[DD-RSH-CAM] zirconium oxide in #29, K_Zr (remark: this charge state isn't settled): distance from the K atom to its nearest neighbour, O (charge -3) = 2.30 Å, displacement of the K atom from the lattice site (charge -3) = 0.10 Å